Simulation summary

PBE gives a (100)-oriented Cr3GeN surface (P-42_1m, no. 113) (7.9 Å thick film) (remark: doubtful: the average over energy may be far from the value at the Fermi level itself, and can even change the other way) an average DOS within approximately ±0.2 eV of the Fermi level of 0.997 states/eV per atom. LDA predicts that a (110)-oriented L10 MnGa surface (7.6 Å thick film) has an average DOS within approximately ±0.2 eV of the Fermi level of 0.823 states/eV per atom, a near-EF spin polarization of -23.58 % and a largest local magnetic moment (spin contribution) of 3.381 Bohr magnetons. PBEsol predicts that a (110)-oriented PtNiSi2 surface (P4mm, no. 99) (6.9 Å thick film) has an average DOS within approximately ±0.2 eV of the Fermi level of 0.256 states/eV per atom. WC predicts that the (001) face of Cu (copper) (14.3 Å thick film) has an average DOS within approximately ±0.2 eV of the Fermi level of 0.320 states/eV per atom. LDA predicts that a free-standing 2D crystal of ZrTe2 (zirconium ditelluride) (P-3m1, no. 164) (3 ML) has an average DOS within approximately ±0.2 eV of the Fermi level of 0.331 states/eV per atom. AM05 gives the (010) surface of TiVSi4 (Amm2) (7.0 Å film) an average DOS within approximately ±0.2 eV of the Fermi level of 0.525 states/eV per atom. PBE+D3(BJ) gives a film, in (110) orientation, of GaP (gallium phosphide) (thickness ≈ 10 Å, Sb substituted for the outermost P) (remark: doubtful) an average DOS within approximately ±0.2 eV of the Fermi level of 0.070 states/eV per atom. revPBE predicts that a film, in (001) orientation, of FeCoNi (film thickness ~12 Å, plane indexed on the ordered lattice, Pd replacing the outermost Fe atoms) has an average DOS within approximately ±0.2 eV of the Fermi level of 1.028 states/eV per atom, a near-EF spin polarization of -70.13 % and a largest local magnetic moment (spin contribution) of 2.746 Bohr magnetons. PBEsol gives a film, in (110) orientation, of In (indium) (thickness ≈ 15 Å, Al substituted for the outermost In) (remark: doubtful) an average DOS within approximately ±0.2 eV of the Fermi level of 0.477 states/eV per atom. PBE predicts that a (100)-oriented costibite cobalt antimony sulfide surface (8.9 Å thick film) has an average DOS within approximately ±0.2 eV of the Fermi level of 0.669 states/eV per atom. PBE predicts that the (001) surface of CuAl4 (I4/m) (5.9 Å film) has an average DOS within approximately ±0.2 eV of the Fermi level of 0.564 states/eV per atom. optB86b-vdW predicts that MoReS4 (Cm, no. 8) has an average DOS within approximately ±0.2 eV of the Fermi level of 0.443 states/eV per atom.